Calculated properties

Within rev-vdW-DF2, CC(O)O adsorbed on the Ru(10-15) surface precovered with 14.8 × 10^14 O atoms/cm² (in-plane cell area 1.35 nm²) (remark: the layer rearranges into a higher form than its reference, and a lower one may exist; the search may have missed a lower arrangement of the layer) is found to have a shortest C–Ru bond length between adsorbate and surface of 2.07 Å, a shortest O–Ru bond length between adsorbate and surface of 2.05 Å, a r(C–C) within the adsorbate of 1.53 Å and a maximum C-O bond length within the adsorbate of 1.33 Å.
The nitrogen interstitial adjacent to a silicon vacancy in OsSi (#221) was studied in LAK + defect scattering theory (remark: not checked against measurements; spin-orbit coupling would change it), where its Δρ_0/c in the dilute limit equals 18.5 μΩ cm per at.%.
a regular Al-O bond near the interface of amorphous Al2O3 on monolayer WSe2 (1.8 Å into the amorphous Al2O3 from interface 1, total charge 0, reaction: among the atoms of Al-O + HF, a step that breaks Al-O and O-H and forms Al-F and O-H) was studied in HSE06+D3(BJ) (remark: one path at one site in one model; an end point may not be fully relaxed; may include a change elsewhere in the stack; not checked against measurements), where its reaction energy equals 0.67 eV.
Within RPBE//rev-vdW-DF2, the COOH adsorbate on the Ir(111) slab with a pre-existing adlayer of 1.9 Cp rings/nm² (in-plane cell area 1.61 nm²) (remark: the same calculation in rev-vdW-DF2 missed its lab check on clean surfaces; the layer has a lower arrangement that the search missed) is found to have a formation energy E_f with respect to gaseous H2O, CH4 and H2 of 2.02 eV.
gaseous CFI2 (name: fluorodiiodomethyl radical) was studied in binary-encounter-Bethe (BEB) theory on G0W0 levels//ωB97X-D3(BJ) (remark: this method missed its lab check), where its peak value of the total electron ionisation cross-section Q_ion equals 13.3 Å².
Within r²SCAN-D4//ωB97X-D3(BJ), the gas-phase insertion pathway from WO2Cl2 + GeH2 to WO2(GeH2Cl)Cl (remark: the same calculation in ωB97M-V missed its lab check on transition metals' reaction enthalpies) is found to have a H(products) − H(reactants) at 298 K of -133.8 kJ/mol.
Gallium-site cadmium adjacent to a phosphorus vacancy in zinc blende GaP (#216) (charge +1, spin 1/2, about Cs symmetry, nucleus: Ga with 4 P at 2.36 to 2.39 Å, 3.7 Å from the atom with the most spin, mean of 2 alike) was studied in r²SCAN on HSE06 geometries (remark: this charge is never the stable one), where its atomic spin population (Voronoi partitioning) equals 0.007 electrons.
An O atom (neighbours Zn at 1.97 Å (which has 5 O), Zn at 2.03 Å (4 O), Zn at 2.04 Å (4 O), Zn at 2.06 Å (4 O), Zn at 2.50 Å (5 O); 2.85 Å from the defect) at an O vacancy holding one H (charge -1; as H on metal; the missing O was bonded to 4 Zn; nearest metals Zn at 1.7 Å, Zn at 1.8 Å, Zn at 2.3 Å, Zn at 3.2 Å and Zn at 3.4 Å) in a-InZnO (In:Zn = 1:2) was studied in LAK on r²SCAN geometries (remark: such values missed their lab check; a learned potential made the glass; it may ionize in a larger cell; metals trap two of the electrons, and in HSE06 such forms are almost never as stable as charge +1; includes a lasting rearrangement of the glass), where its ¹⁷O QCC (C_Q) equals -2.12 MHz and its EFG asymmetry parameter η equals 0.31.
Aluminum-site gold in α-Al2O3 (overall spin moment 0 μB when the defect charge is +2, 1 μB when it is +1) was studied in DFT (r2SCAN) (remark: the carrier changes its orbital on the way; such barriers missed their lab check, and real ones can be far lower), where its classical activation energy for hole capture at charge +1, from the CC diagram equals 0.00 eV and its Marcus activation energy for hole capture by the defect in charge state +1 equals 0.00 eV.
the reaction MoO2I2(g) + 2 N2H4(g) → Mo(s) + 2 H2(g) + I2(g) + 2 N2(g) + 2 H2O(g) was studied in rev-vdW-DF2 (remark: this method missed its lab check, putting depositions too far uphill), where its reaction energy without zero-point or thermal corrections equals 0.17 eV, its free energy change of the reaction at 200 °C, 1 bar of each gas equals -2.88 eV, its free energy change of the reaction at 300 °C, 1 bar of each gas equals -3.39 eV and its free energy change of the reaction at 400 °C, 1 bar of each gas equals -3.91 eV.
Zirconium-site niobium in m-ZrO2 (charge -1, spin 1, about C1 symmetry, nucleus: Zr with 7 O at 2.07 to 2.26 Å, 3.43 Å from the atom with the most spin) was studied in PBEsol on HSE06 geometries (remark: hardly checked against measurements for such a metal; the isotropic part is numerically unsure by about 3 MHz; the isotropic part lacks core polarization), where its ⁹¹Zr isotropic hyperfine coupling constant equals -4.18 MHz.
Within PBEsol ΔSCF on r²SCAN+rVV10 geometries, an N atom (in C6H18N3Sn; bonded to 2 C and Sn) of reacted Sn(NMe2)4 (split into C6H18N3Sn (on Ni and Si) and C2H6N (on Si)) on bare NiSi (010) substrate (Pnma axes, b < a, c) (at a coverage of 0.44/nm²) (remark: not checked against measurements; the thin slab distorts; the surface is metastable, as it has a lower form; other products may be lower; a charge-transfer final state, so the main line may lie higher) is found to have a Fermi-referenced nitrogen 1s binding energy plus the adsorbate-free surface's work function, minus the 1s binding energy of nitrogen bonded to 2 C and Sn in gaseous Sn(NMe2)4 of -0.69 eV.
Within r²SCAN+rVV10, the band of the skeletal bend at Mo bonded to Cl and four O (mixed with the skeletal bend at Hf bonded to seven O; one mode per cell) at the reacting site after the step O-H* + MoO2Cl2 → O-MoO2Cl* + HCl on OH-covered monoclinic HfO2(-111) (2.3 terminal OH nm⁻², 2.3 bridging OH nm⁻²) (in-plane cell area of 1.3 nm²) (remark: not checked against measurements; the product may have lower forms; less sure, as it couples to atoms that were held) is found to have an I_IR per cell (E ⊥ surface) of 0.1 km/mol.
Within r²SCAN+rVV10, the reaction NH3 → NH2* + H* (dissociative adsorption) on bare anatase TiO2(101) (in-plane supercell area of 1.16 nm²) (remark: charges from the smooth valence density) is found to have a Q_Bader (gas-derived atoms, transition state) of 0.16 e and a net Bader charge on the gas-derived atoms with the products adsorbed of 0.19 e.
Within DFT (r2SCAN), indium-site sodium in bixbyite In2O3 (#206) (charge 0, C2 symmetry, local vibrational mode: the only one, mainly a stretch of O-O) is found to have a fractional contribution of the defect's oxygen atom to the kinetic energy of the mode of 0.50, a fractional contribution to the kinetic energy of the mode from one oxygen atom located 1.51 Å from the defect oxygen of 0.50 and an angle between ⟨110⟩ and the displacement of the defect O atom of 7 degrees.
Within r²SCAN+rVV10, the etch step (*Ge)GeBr3 + Cl2(g) → *GeCl + GeBr3Cl(g) (Cl2 breaking the last Ge-Ge back bond; once the site has reacted with 2 Br2) on Ge(100)-(2×1), with one Br on each dimer atom (1.28 nm² cell) (remark: includes the strain of a crowded layer; may include the relief of strain in an etched pit) is found to have a length of the newly formed Ge–Cl bond in the product of 2.17 Å.